Simulation summary

* Ruddlesden-Popper-type Sr$_{2}$HfO$_{4}$, (001) film at +2% biaxial strain, space group P42/ncm, the ideal Ruddlesden-Popper cell's axes a ≤ b, single domain at 0 K and fixed strain: r2SCAN+rVV10 with PBEsol's Born charges and ε∞ (remark: not checked against measurements) large-signal out-of-plane permittivity over ±1 MV/cm 12.9, out-of-plane induced polarization at 1 MV/cm 1.05 μC/cm2, energy density ∫E dP on charging to 1 MV/cm along the surface normal 0.53 J/cm³
* beta-gallium(III) oxide (space group C2/m), $\mathrm{C_{i}}$ center, charge +2, atom: C with 2 O at 1.27 to 1.31 Å and 1 Ga at 1.96 Å, part of the defect: r2SCAN ΔSCF (remark: such values missed their lab check) C 1s initial-state CLS vs. C_i (q = +4) -3.09 eV
* amorphous phase of In-Ga-Zn-O with 10:1:1 cation stoichiometry, O atom (bonded to 4 In; 2.96 Å from the defect) (the lower in shift of 2 such) at an O vacancy (charge 0; the missing O was bonded to 3 In; nearest metals In at 1.7 Å, In at 2.1 Å, In at 2.1 Å, In at 3.1 Å and In at 3.6 Å): r2SCAN meta-GGA (remark: not checked against measurements; a learned potential made the glass; with the core hole its sign may differ) O 1s BE shift (initial state only) vs. mean O BE of the defect-free film 0.12 eV, initial-state chemical shift of the O 1s XPS binding energy from the same atom's defect-free value 0.15 eV
* Mo(321) with adsorbed SiH$_{2}$Cl$_{2}$: r2SCAN+rVV10//rev-vdW-DF2 (remark: the same calculation in rev-vdW-DF2 missed its lab check; some starts fell apart, so it may be short-lived) surface binding energy of the adsorbate, E$_{b}$ (negative if bound) -0.97 eV, formation energy w.r.t. HCl(g) + SiH$_{4}$(g) + H$_{2}$(g) -2.63 eV
* gaseous SiF2I2, name: difluorodiiodosilane: ωB97M-V without VV10//ωB97X-D3(BJ) (remark: not checked against measurements) mean static electronic polarisability 13.5 Å³
* Zn-Zr co-doped wurtzite GaN with 12.5% Zn and 12.5% Zr on the cation sites, stress-free, one quasi-random Ga36Zn6Zr6N48 cell: DFT (PBEsol) (remark: not checked against measurements) unit-cell parameter a 3.251 Å, c-axis lattice parameter 5.202 Å
* MgCl$_{2}$(10$\bar{1}$4), reaction Mg* + 2 Cl* + 2 H(Me2amd)(g) → Mg vacancy + Mg(Me2amd)2(g) + 2 HCl(g) (Me2amd = N,N'-dimethylacetamidinate) at a top Mg atom (originally bonded to 5 Cl), 1.56 nm² cell: RPBE//r2SCAN+rVV10 (remark: r2SCAN+rVV10 missed its lab check on which materials etch) overall reaction energy, normalized per atom removed 2.77 eV
* Si-Si bond oxidation in an aqueous medium with HO$_{2}$⁻ as the oxidant (silicon represented by a Si(OH)$_{2}$F-SiH$_{3}$ cluster), 3 further explicit waters, etchant at 1 mol/L, multistep oxidation: LC-ωPBE-D3(BJ)/SMD//B3LYP-D4 (remark: this method missed its lab check) effective activation Gibbs energy at 25 °C (maximum rise above the lowest preceding minimum, reactants included) 56.2 kJ/mol, log10 k (Eyring, per bond, k in s⁻¹, 25 °C, 1 M etchant) 2.9
* ferroelectric o-phase (Pca21) Hf$_{0.5}$Zr$_{0.5}$O$_{2}$ (001) layer between two grounded Ti-terminated TiN (111) contacts, 8 cation planes thick, ordered alloy, rock-salt TiN strained to fit the film, abrupt single-domain model, polarization counted from cubic fluorite, with 1/2 O removed for each outermost cation at its top interface, polarized toward the top interface: TASK on r2SCAN+rVV10 geometries (remark: not checked against measurements; the film became distorted at an interface) E$_{z}$ in the film (+z along the out-of-plane polarization) -1.5 MV/cm
* monoclinic zirconium dioxide (space group P2$_{1}$/c), $\mathrm{Cu_{Zr}}$ center, charge -2, spin 1/2, about C1 symmetry, nucleus: Zr with 7 O at 2.01 to 2.31 Å, 3.6 Å from the atom with the most spin: HSE06 hybrid DFT (remark: hardly checked against measurements for such a metal; the isotropic part lacks core polarization) Zr-91 spin-dipolar hyperfine constant A$_{dip}$ (A∥ = A$_{iso}$ + 2A_dip) -0.66 MHz
* amorphous In-Ga-Zn oxide (In:Ga:Zn = 2:1:1), O atom (bonded to 2 In and 2 Zn; 3.43 Å from the defect) at an O vacancy (charge 0; the missing O was bonded to 2 Ga and 1 Zn; nearest metals Zn at 1.5 Å, Ga at 1.6 Å, Ga at 2.3 Å, Ga at 2.5 Å and Ga at 3.4 Å): r2SCAN meta-GGA (remark: such values missed their lab check; a learned potential made the glass) ¹⁷O quadrupole coupling C_Q (eQV_zz/h) 1.24 MHz, EFG tensor asymmetry 0.71
* bcc-W(110)/hcp-Ti(0001)/bcc-W(110) trilayer with 7 atomic layers of Ti, listed from the bottom up, matched at 15:14:15 surface cells, strained by up to 1.3%, close-packed rows parallel: r2SCAN meta-GGA (remark: an idealized interface) layer spacing where the titanium meets the upper tungsten 2.29 Å, smallest Ti–W nearest-neighbour separation across the upper Ti/W interface 2.67 Å
* InGaZnO4 (R3m) with Ta on 6.25% of the In sites (7.7×10²⁰ cm⁻³), crystal with Ga and Zn in separate layers, periodic array of neutral dopants, at the undoped r2SCAN lattice, no spin-orbit coupling: r2SCAN meta-GGA (remark: not checked against measurements) Fermi energy above the conduction band edge for jellium doping of the pure host to the same electron density 1.423 eV
* gaseous TeF5, name: tellurium pentafluoride: binary-encounter-Bethe (BEB) theory on Hartree-Fock orbitals with an ωB97M-V threshold (remark: not checked against measurements) total electron-impact ionization cross section at 12 eV 0.000489 Å², total electron-impact ionization cross section at 15 eV 0.0892 Å², total electron-impact ionization cross section at 20 eV 0.425 Å², total electron-impact ionization cross section at 30 eV 2.67 Å², total electron-impact ionization cross section at 50 eV 5.46 Å², total electron-impact ionization cross section at 70 eV 6.76 Å²
* otherwise clean (2×4)-reconstructed (001) surface of InP with mixed dimers, reaction H2(g) + CH3* → H* + CH4(g) (exchange with a surface group; the molecule's H atom bonds to the surface group's C atom, and the rest of the molecule stays on the surface) at a surface In atom, a neighbouring P bears H, 2.77 nm² cell: transition-state theory on rev-vdW-DF2//r2SCAN+rVV10 (remark: not checked against measurements) decadic logarithm of the rate per available site in 1/s, from the gas phase over the barrier, at 1 Torr and 400 °C -9.2, decadic logarithm of the rate per available site in 1/s, from the gas phase over the barrier, at 1 Torr and 550 °C -6.8, decadic logarithm of the rate per available site in 1/s, from the gas phase over the barrier, at 1 Torr and 700 °C -5.1
* Co(acac)2* → Co(CH$_{3}$C(O)CHC(CH$_{2}$)O)(acac)* + H* on Co(0001), acac: acetylacetonate: r2SCAN+rVV10//rev-vdW-DF2 (remark: this method puts whole depositions too far uphill; its magnetic state may differ from rev-vdW-DF2's; may be bound too weakly, as this method favours another spin) reaction energy with each species adsorbed separately -0.37 eV
* gas-phase reaction GeF2(OH)2 → GeF(OH)2 + F: a collision-limit estimate on ωB97M-V//PBE0-D3(BJ) (remark: not checked against measurements) upper-limit estimate of log10(k$_{∞}$ / s⁻¹) at T = 200 °C -40.2, upper-limit estimate of log10(k$_{∞}$ / s⁻¹) at T = 300 °C -30.2, upper-limit estimate of log10(k$_{∞}$ / s⁻¹) at T = 400 °C -23.1
* a bilayer of H-WSTe (Te-W-S from the bottom) on WSe2 midway between AbA BaB and AbA CbC stacking, sites lettered from the bottom, anions in capitals, strained to a common lattice: rev-vdW-DF2 (remark: not checked against measurements) electrostatic potential difference (vacuum above minus vacuum below) -1296.5 mV
* Co monomer on bare GaAs(110): r2SCAN+rVV10 (remark: it lies within the top layers, so is no ordinary adatom) d(ad–Ga), shortest, most stable site 2.35 Å, height h at the preferred adsorption site, above the top atom of the clean surface -0.84 Å, Bader partial charge at the energetically preferred site 0.18 e, magnitude of the adatom's Hirshfeld magnetic moment (spin only) at the lowest-energy site 1.34 Bohr magnetons
* gas-phase dissociative ionization e⁻ + Ge(CH2SiMe3)Cl3 → Ge(CH2SiMe3)Cl2⁺ + Cl + 2 e⁻: PBE0-D3(BJ)//ωB97X-D3(BJ) (remark: not checked against measurements) thermochemical threshold E$_{th}$(0 K) 11.07 eV
* Rh(111) with adsorbed CH$_{3}$N(CH$_{2}$)NH$_{2}$: rev-vdW-DF2 (remark: this method missed its lab check) formation energy w.r.t. CH$_{4}$(g) + NH$_{3}$(g) + H$_{2}$(g) 1.94 eV
* Ruddlesden-Popper-type Ba$_{3}$Ti$_{2}$O$_{7}$, (001) film at 0% biaxial strain, space group Fmm2: DD-PBE0 on r2SCAN+rVV10 geometries (remark: not checked against measurements) theoretical bandgap 3.90 eV
* amorphous InGaZnO$_{4}$, O vacancy holding one H (charge 0; as H on metal; the missing O was bonded to 1 Ga and 2 Zn; nearest metals Ga at 1.7 Å, Zn at 2.1 Å, In at 2.6 Å, Zn at 3.0 Å and Zn at 3.4 Å): HSE06 hybrid DFT (remark: not checked against measurements; a learned potential made the glass) energy measured from the midpoint of the two neighbouring charge states' energies (never thermodynamically stable if positive) 1.89 eV
* titanium–selenium neutral-atom pair in isolation, lowest electronic state found: scalar-relativistic r2SCAN highest occupied molecular orbital (HOMO) energy at r = 0.6 Å -4.89 eV, highest occupied molecular orbital (HOMO) energy at r = 0.7 Å -5.19 eV, highest occupied molecular orbital (HOMO) energy at r = 0.8 Å -3.61 eV, highest occupied molecular orbital (HOMO) energy at r = 0.9 Å -2.42 eV, highest occupied molecular orbital (HOMO) energy at r = 1 Å -3.30 eV, highest occupied molecular orbital (HOMO) energy at r = 1.1 Å -3.06 eV
* H-terminated Si(100)-(2×1) (initially one H per dimer atom) with 6.8 H atoms per nm² replaced by Cl, recoil ejection of SiCl from the surface, kick along the outward normal to the group SiCl as a whole, which has 3 Si-Si bonds to the surface and whose Si lies 1.94 Å below the highest atom, 1.18 nm² cell at 0 K, one trajectory after a recoil of 9.526 eV: r2SCAN molecular dynamics force pulling the SiCl fragment back toward the surface at 120.21 fs 0.69 eV/Å, force pulling the SiCl fragment back toward the surface at 153.44 fs 0.34 eV/Å
* bare Au(111), ordered monolayer of the thiol C2H6S (R-SH → RS* + ½ H2, R = ethyl), 4.58 molecules per nm², 1 per cell: r2SCAN+rVV10 on rev-vdW-DF2 geometries (remark: not checked against measurements; without the herringbone reconstruction) work function of the bare surface 5.25 eV
* Ru(0001) with adsorbed NH$_{2}$N: rev-vdW-DF2 minimum bond length from adsorbed-species nitrogen to surface ruthenium 2.00 Å, N–N bond length in the adsorbate 1.41 Å, internal N-H bond length of the adsorbate 1.03 Å
* dissociative attachment process e + InCl$_{2}$(NH$_{2}$) → Cl + InCl(NH$_{2}$)⁻ in the gas phase: B2GP-PLYP-D3(BJ)//ωB97X-D3(BJ) (remark: not checked against measurements) thermochemical threshold E$_{th}$(0 K) 1.20 eV
* α-quartz SiO2 (space group P3221), P on O's site, net spin 2 μB at charge +1 and 1 μB at charge 0: HISS + one-dimensional multiphonon theory with HSE06 coupling (remark: the spin is unsure; such values missed their lab check badly, and real capture can be far faster) direct non-radiative multiphonon capture cross-section for holes at 300 K, defect initially in charge state 0 4.3e-21 cm²
* one Pt adatom at the triangular-microfaceted B step of the Cu(111) surface: transition-state theory on PBEsol with r2SCAN+rVV10's prefactor (remark: the same calculation in r2SCAN+rVV10 missed its lab check on barriers; the adatom is metastable, as it's lower once it enters or rearranges the surface) jump rate per path parallel to the step at its foot, 25 °C 900 s⁻¹, jump rate per path parallel to the step at its foot, 100 °C 67000 s⁻¹, jump rate per path parallel to the step at its foot, 250 °C 9e+06 s⁻¹, jump rate per path parallel to the step at its foot, 400 °C 1.4e+08 s⁻¹
* gas-phase reaction Nb(CH3)3Cl2 → Nb(CH3)2Cl2 + CH3: ωB97M(2)//PBE0-D3(BJ) (remark: not checked against measurements) molar enthalpy of reaction at 298 K 199.1 kJ/mol
* I41/amd TiO$_{2}$ (anatase) as a freestanding (100) slab 3 cation layers thick, bare: r2SCAN+rVV10 (remark: this method missed its lab check; it may have no barrier to the lower form; only metastable) cation layer 1–2 spacing change vs. bulk (layer 1 at surface, avg. of both sides) -3.9 %